{"formula": "In5ScN6", "sg": "P31m", "case": "on the lattice of In5AlN6", "xc": "GFN1-xTB (tight binding)", "elastic stiffness coefficient c44 [GPa]": 20.06, "polycrystalline Poisson's ratio ν (Hill average)": 0.272, "longitudinal sound velocity vl (polycrystalline) [km/s]": 3.859, "transverse wave speed cT in a polycrystalline solid [km/s]": 2.161, "Debye temperature from elastic constants [K]": 281.4}
{"formula": "InCr2FeO4Br4", "case": "two-dimensional structure, on the lattice of InCr2FeO4Cl4", "xc": "PBE", "calculated bandgap [eV]": 0.00}
{"formula": "Ge11Si", "sg": "P3m1", "xc": "revPBE+SOC", "calculated bandgap [eV]": 0.00}
{"formula": "Zn2SbBr", "sg": "R3m", "xc": "PBE+D3(BJ)", "cell volume per atom [Å3/atom]": 28.6}